Calculated properties

The O-H pair (O_i–H_i) in monoclinic hafnia (P2_1/c, No. 14) (net spin 1 μB at charge +2 and 0 μB at charge +1, in a metastable form at charge +1) was studied in HISS (remark: the pair isn't bound at some charges; one charge is only metastable; from an extrapolated curve; such values missed their lab check), where its Franck–Condon relaxation energy in charge state +2 after a vertical transition from charge state +1 equals 1.68 eV.